First-principles data

| formula | space group | theory | result |
|---|---|---|---|
| BaRu2O8 | C2/m | DFT (r2SCAN) | mean phonon frequency (Ba) 69 cm-1; mean phonon frequency (Ru) 249 cm-1; mean phonon frequency (O) 381 cm-1 |
| C2H10CdCl4N2 | P2_1/c | r2SCAN+rVV10 | mean phonon frequency (N) 705 cm-1; mean phonon frequency (H) 1742 cm-1; mean phonon frequency (Cd) 104 cm-1; mean phonon frequency (C) 811 cm-1; mean phonon frequency (Cl) 144 cm-1 |
| EuMg2Sb2 | P-3m1 | r2SCAN+rVV10 | mean phonon frequency (Eu) 79 cm-1; mean phonon frequency (Mg) 216 cm-1; mean phonon frequency (Sb) 107 cm-1 |
| BaSrSi | Pnma | DFT (r2SCAN) | mean phonon frequency (Ba) 64 cm-1; mean phonon frequency (Sr) 101 cm-1; mean phonon frequency (Si) 176 cm-1 |
| Ag2BeGeO4 | I-4 | DFT (r2SCAN) | mean phonon frequency (Ag) 81 cm-1; mean phonon frequency (Be) 621 cm-1; mean phonon frequency (Ge) 290 cm-1; mean phonon frequency (O) 458 cm-1 |
| beta-Ge3N4 | P63/m | DFT (r2SCAN) | mean phonon frequency (Ge) 289 cm-1; mean phonon frequency (N) 616 cm-1 |
| K4Ru(NO2)6 | R-3 | DFT (r2SCAN) | mean phonon frequency (K) 113 cm-1; mean phonon frequency (Ru) 236 cm-1; mean phonon frequency (N) 809 cm-1; mean phonon frequency (O) 439 cm-1 |
| CsCoF3 | C2/m | r2SCAN+U | mean phonon frequency 207 cm-1; Debye temperature of the mean phonon frequency 398 K; widest phonon gap 13 cm-1; zero point energy 38.6 meV/atom; isochoric specific heat at 298 K 0.452 J/(g K) |
| Na2Se2 | P63/mmc | r2SCAN+rVV10 | mean phonon frequency (Na) 155 cm-1; mean phonon frequency (Se) 113 cm-1 |
| CaIr2Ge2 | I4/mmm | DFT (r2SCAN) | mean phonon frequency (Ca) 164 cm-1; mean phonon frequency (Ir) 129 cm-1; mean phonon frequency (Ge) 211 cm-1 |
| Ba2ErCu3O6 | P4/mmm | DFT (r2SCAN) | mean phonon frequency (Ba) 102 cm-1; mean phonon frequency (Er) 121 cm-1; mean phonon frequency (Cu) 206 cm-1; mean phonon frequency (O) 369 cm-1 |
| Cs3Mo2O6F3 | P6_3/mmc | DFT (r2SCAN) | mean phonon frequency (Cs) 61 cm-1; mean phonon frequency (Mo) 280 cm-1; mean phonon frequency (O) 427 cm-1; mean phonon frequency (F) 290 cm-1 |
| SrAgSeF | P4/nmm | DFT (r2SCAN) | mean phonon frequency (Ag) 74 cm-1; mean phonon frequency (Sr) 125 cm-1; mean phonon frequency (Se) 126 cm-1; mean phonon frequency (F) 247 cm-1 |
| LaMoO4 | C2/c | r2SCAN+U | mean phonon frequency (La) 135 cm-1; mean phonon frequency (Mo) 247 cm-1; mean phonon frequency (O) 406 cm-1 |
| Mn2GeO4 | Pnma | r2SCAN+U | mean phonon frequency (Mn) 186 cm-1; mean phonon frequency (Ge) 292 cm-1; mean phonon frequency (O) 434 cm-1 |
| FeO | C2/c | r2SCAN+U | mean phonon frequency (Fe) 198 cm-1; mean phonon frequency (O) 376 cm-1 |
| Ag2InGaSe4 | I-4 | r2SCAN+rVV10 | mean phonon frequency (Ag) 74 cm-1; mean phonon frequency (In) 123 cm-1; mean phonon frequency (Ga) 174 cm-1; mean phonon frequency (Se) 152 cm-1 |
| Pb2CrF7 | P2_1/c | r2SCAN+U | mean phonon frequency (Pb) 76 cm-1; mean phonon frequency (Cr) 338 cm-1; mean phonon frequency (F) 264 cm-1 |
| CuTaS3 | Pnma | DFT (r2SCAN) | mean phonon frequency (Cu) 153 cm-1; mean phonon frequency (Ta) 129 cm-1; mean phonon frequency (S) 280 cm-1 |
| orthorhombic Ag2CrO4 | - | DFT (r2SCAN) | mean phonon frequency (Ag) 79 cm-1; mean phonon frequency (Cr) 418 cm-1; mean phonon frequency (O) 403 cm-1 |
| C14 Laves phase KAu2 | - | DFT (r2SCAN) | mean phonon frequency (K) 136 cm-1; mean phonon frequency (Au) 73 cm-1 |
| Ra3TiS5 | I4/mcm | r2SCAN+rVV10 | mean phonon frequency (Ra) 64 cm-1; mean phonon frequency (Ti) 304 cm-1; mean phonon frequency (S) 197 cm-1 |
| YCu2O4 | I4_1/a | DFT (r2SCAN) | mean phonon frequency (Y) 184 cm-1; mean phonon frequency (Cu) 252 cm-1; mean phonon frequency (O) 444 cm-1 |
| ε-Ag2V4O11 | - | DFT (r2SCAN) | mean phonon frequency (Ag) 82 cm-1; mean phonon frequency (V) 352 cm-1; mean phonon frequency (O) 428 cm-1 |
| rock-salt YSe | Fm-3m | DFT (r2SCAN) | mean phonon frequency (Y) 116 cm-1; mean phonon frequency (Se) 155 cm-1 |
| YbAgO2 | R-3m | DFT (r2SCAN) | mean phonon frequency (Ag) 102 cm-1; mean phonon frequency (Yb) 133 cm-1; mean phonon frequency (O) 422 cm-1 |
| chalcopyrite ZnGeAs2 | I-42d | DFT (r2SCAN) | mean phonon frequency (Zn) 152 cm-1; mean phonon frequency (Ge) 191 cm-1; mean phonon frequency (As) 182 cm-1 |
| Na2PtSe2 | Cmc21 | DFT (r2SCAN) | mean phonon frequency (Na) 139 cm-1; mean phonon frequency (Pt) 115 cm-1; mean phonon frequency (Se) 150 cm-1 |
| V5S8 | C2/m | DFT (r2SCAN) | mean phonon frequency (V) 220 cm-1; mean phonon frequency (S) 272 cm-1 |
| CaNiRuO6 | C2 | r2SCAN+U | mean phonon frequency (Ca) 185 cm-1; mean phonon frequency (Ni) 347 cm-1; mean phonon frequency (Ru) 233 cm-1; mean phonon frequency (O) 438 cm-1 |
| half-Heusler NbCoGe | - | DFT (r2SCAN) | mean phonon frequency (Nb) 207 cm-1; mean phonon frequency (Co) 251 cm-1; mean phonon frequency (Ge) 203 cm-1 |
| YbAuIn | P-62m | DFT (r2SCAN) | mean phonon frequency (Yb) 79 cm-1; mean phonon frequency (Au) 77 cm-1; mean phonon frequency (In) 106 cm-1 |